We ran PBEsol on W5NbRh2 (space group P-4m2, #115) and found that its lowest optical-branch frequency at the BZ center (negative for an imaginary mode) is 72.86 1/cm.
When chalcopyrite silver gallium ditelluride is calculated with HSE12s, the computed direct band gap is 1.280 eV. Experiment gives it a band gap of 1.32 eV (chalcopyrite, direct).
When InAlS3 (space group Cc, #9) is calculated with PBEsol, the lowest optical-branch frequency at the BZ center (negative for an imaginary mode) is 56.35 1/cm.
When PdNi2Al (space group P4/mmm) (at 5 GPa) is calculated with HSE06, the lowest optical-branch frequency at the BZ center (negative for an imaginary mode) is 161.9 1/cm.
When SrNiCu2 (space group R3m, #160) is calculated with AM05, the atomic volume is 19 Å^3/atom.
We ran PBEsol on Al5As3Bi2 (space group R3m) and found that its enthalpy of formation is -0.2 eV/atom.
When TaMo3Au2 (space group Amm2, #38) is calculated with r²SCAN, the atomic volume is 16 Å^3/atom.
When Mo3Ni (space group Cmmm, #65) is calculated with HSE06 (remark: doubtful: it includes the strain energy of another functional's geometry), the enthalpy of formation is 0.1 eV/atom.
When BaZn3In (space group I4mm) is calculated with HSE06 (remark: without LO-TO splitting), the maximum zone-center phonon frequency (no LO-TO splitting) is 148 1/cm.
We ran LDA on SrAg2GaGe (space group I4mm, #107) and found that its computed band gap is 0.0 eV.
We ran MACE-MPA-0 (machine-learned potential) on BaAuSiGe2 (space group I4mm) and found that its lowest optical-branch frequency at the BZ center (negative for an imaginary mode) is 79.59 1/cm.
When Cs2SnI3Br (space group I4mm) is calculated with r²SCAN, the computed band gap is 1.1 eV.